Simulation summary

## Bi1 Ge1 Sb3 Te7 (P3m1, No. 156)
rev-vdW-DF2 results
V/N: 32.0 A^3/atom

## ordered CdS0.5Se0.5 (Pm, No. 6)
GGA-PBEsol results
V/N: 26.5 A^3/atom